First-principles data

We ran AMSET without the carriers' screening of phonons (r2SCAN's bands fitted to HSE06's, without spin-orbit coupling) on Cs2NaNi3RhTe6 (space group R-3m) (temperature: 300, bands: hse06, carriers: holes, doping: 19) and found that its μp at 300 K from AMSET is 32 cm²/Vs, its μh (AMSET, 300 K, second-best axis) is 47 cm²/Vs, its relative contribution of polar optical phonons to hole scattering in the pure crystal at 300 K is 84 %, its intrinsic hole–polar-phonon scattering rate at 300 K is 56.2 per ps, its μp from AMSET at 300 K and 10¹⁹ holes/cm³ is 25 cm²/Vs and its AMSET electrical conductivity at 300 K for a hole concentration of 10¹⁹ cm⁻³ is 40 S/cm.